Computed values

Ca₃As₂ (#164)
functional: DFT-r2SCAN
energy of formation: -1.36 eV/atom

Rb2LiLuF6 (Fm-3m)
functional: r2SCAN0
energy of formation: -3.66 eV/atom

PtP (P63/mmc)
functional: DFT-PBE
energy of formation: -0.27 eV/atom

MgTi₂VPd₂ (#123)
functional: DFT-r2SCAN
energy of formation: -0.48 eV/atom

Hf₅Pd₄Au₂Sn₆ (#8)
functional: DFT-r2SCAN
energy of formation: -0.57 eV/atom

Ba₃La₂Cu₄O₁₀ (#107)
functional: DFT-r2SCAN
energy of formation: -2.22 eV/atom

LiV₂F₅ (#44)
functional: r2SCAN+U
energy of formation: -3.00 eV/atom

Co₂Rh₄ZnGa (#166)
functional: DFT-r2SCAN
energy of formation: -0.27 eV/atom

TiV₂P₂S (#194)
functional: DFT-r2SCAN
energy of formation: -1.11 eV/atom

LiTiB₄ (#191)
functional: DFT-r2SCAN
energy of formation: -0.57 eV/atom

Zr₅O (#147)
functional: DFT-r2SCAN
energy of formation: -0.97 eV/atom

BaOs₂Ir₄P₂ (#139), treated as non-magnetic
functional: DFT-r2SCAN
energy of formation: -0.52 eV/atom

LiAgO2 (Pmmm)
functional: DFT-r2SCAN
energy of formation: -0.81 eV/atom

RaHfN₂ (#129)
functional: DFT-r2SCAN
energy of formation: -1.46 eV/atom

Li₂TcO₃ (#12)
functional: DFT-r2SCAN
energy of formation: -2.02 eV/atom

BaIn₂SiS₆ (#9)
functional: r2SCAN+rVV10
energy of formation: -1.14 eV/atom

Hg₂HfF₆ (#15)
functional: r2SCAN+rVV10
energy of formation: -2.87 eV/atom

CsTlSe₂ (#15)
functional: DFT-PBE
energy of formation: -0.66 eV/atom

KCr₂F₆ (#119)
functional: r2SCAN+U
energy of formation: -2.96 eV/atom

Sr₂CoSbO₆ (#12), treated as non-magnetic
functional: r2SCAN+U
energy of formation: -2.24 eV/atom

CrNbVO₆ (#102)
functional: PBE+U
energy of formation: -2.64 eV/atom

BaRhAs (#198)
functional: DFT-r2SCAN
energy of formation: -1.03 eV/atom

Th2Fe2Co9Ni6 (R-3m)
functional: DFT-r2SCAN
energy of formation: -0.17 eV/atom

ScMoC₂ (#194)
functional: DFT-r2SCAN
energy of formation: -0.31 eV/atom

Hf₂SnSe₅ (#59)
functional: r2SCAN+rVV10
energy of formation: -1.20 eV/atom

MnB₂S₄ (#82)
functional: DFT-r2SCAN
energy of formation: -0.63 eV/atom

LiCaCo(OH)₆ (#163)
functional: r2SCAN+rVV10
energy of formation: -1.56 eV/atom

Pa₃Os₂RhP₃ (#156)
functional: DFT-r2SCAN
energy of formation: -1.08 eV/atom

Sr2ZnMoO6 (I4/m)
functional: DFT-PBE
energy of formation: -2.34 eV/atom

Na₂AgAs (#63)
functional: DFT-PBE
energy of formation: -0.39 eV/atom

LiVO₂ (#8), treated as non-magnetic
functional: DFT-r2SCAN
energy of formation: -2.51 eV/atom

V₃O₅F (#31)
functional: r2SCAN+U+rVV10
energy of formation: -2.61 eV/atom